Computed values

Formula; Space group; System; Theory; Substitution energy [eV]
CeFe2P2; #139; Li(Ce) defect, substitution level 1/5; SevenNet-l3i5 (machine-learned potential); 1.58
ZrPt6Sn; P4/mmm; Ga substituting for Sn, 1 in 4; r2SCAN; -0.35
Zn3Ta2O8; C2/c; Ga substituting for Zn (site 2 of 2), 1 in 6; SevenNet-l3i5 (machine-learned potential); 0.61
Ca2MgCu3Sn4; C222; Ni substituting for Cu (8-fold site), 1 in 9; PBEsol; -0.02